ordered Rb0.5K0.5Br0.5I0.5 (space group P4/mmm, no. 123), +2.4% equibiaxial strain in (001) by PBE0 → calculated band-gap energy 5.62 eV
ordered Cd0.5Zn0.5Te (space group P3m1, no. 156) by r2SCAN+D4 → calculated band-gap energy 1.26 eV
cubic SrZrO3 (space group Pm-3m, no. 221), under an applied pressure of 6 GPa by PBE0@PBE → calculated band-gap energy 6.01 eV
TaW6Mo (space group R-3m, no. 166), +2.25% shear deformation between [0001] and [1-100] by r2SCAN → calculated band-gap energy 0.00 eV